Calculated properties

PBEsol on r2SCAN+rVV10 geometries gives a free-standing (-111) film of 6 cation layers cut from monoclinic (P21/c) HfO2 (bare, doped with 2 Nd for Hf and 1 O vacancy per 44 Å² cell, dopants in the second cation layer) (remark: the same calculation in r2SCAN+rVV10 missed its lab check) a segregation energy from the film's middle (negative if favorable) of -0.351 eV per Nd.